We ran DFT-PBEsol on the Pt$_4$Fe(100) surface (space group I4/m) (9.2 Å thick film) and found that its near-Fermi-level density of states (DOS, window half-width ≈ 0.2 eV) is 1.201 states/eV per atom, its DOS spin polarization near E$_F$ is -1.68 % and its largest atomic spin magnetic moment is 3.251 μB.
We ran WC on the PtLaGe$_3$(100) surface (space group I4mm) (9.0 Å thick film) and found that its work function is 3.90 eV.